Calculated properties

At the r2SCAN + spin-orbit coupling level, holes in monoclinic As2Te5 [C2/m] (remark: The undoped crystal's own electrons and holes change the coefficient by 10 μV/K or more up to 10²⁰ per cm³ at 300 K, up to 10²⁰ at 600 K and up to 10²¹ at 900 K, and the second set's often at heavier doping and lower temperature too. Those values, of which some even have their sign reversed, hang on the overlap, and on giving electrons and holes the same relaxation time. r2SCAN can close a real gap. HSE06 gives these bands no gap) shows a Seebeck coefficient at 900 K (doping 1e+18 per cm³) of -27 μV/K, a Seebeck coefficient at 900 K (doping 1e+19 per cm³) of -22 μV/K, a Seebeck coefficient at 900 K (doping 1e+20 per cm³) of 18 μV/K and a Seebeck coefficient at 900 K (doping 1e+21 per cm³) of 84 μV/K.
At the r2SCAN + spin-orbit coupling level, holes in rhombohedral La4Ba3O9 [R3] shows a Seebeck coefficient at 900 K (doping 1e+18 per cm³) of 796 μV/K, a Seebeck coefficient at 900 K (doping 1e+19 per cm³) of 597 μV/K, a Seebeck coefficient at 900 K (doping 1e+20 per cm³) of 399 μV/K and a Seebeck coefficient at 900 K (doping 1e+21 per cm³) of 201 μV/K.
At the HSE06 + spin-orbit coupling level, electrons in CaSO4·2H2O [C2/c] shows a Seebeck coefficient at 900 K (doping 1e+18 per cm³) of -557 μV/K, a Seebeck coefficient at 900 K (doping 1e+19 per cm³) of -360 μV/K and a Seebeck coefficient at 900 K (doping 1e+20 per cm³) of -174 μV/K.
According to r2SCAN + spin-orbit coupling, electrons in K2ZnSb(SH)S3 [P-1] has a Seebeck coefficient at 900 K (doping 1e+18 per cm³) of -730 μV/K, a Seebeck coefficient at 900 K (doping 1e+19 per cm³) of -532 μV/K, a Seebeck coefficient at 900 K (doping 1e+20 per cm³) of -335 μV/K and a Seebeck coefficient at 900 K (doping 1e+21 per cm³) of -148 μV/K.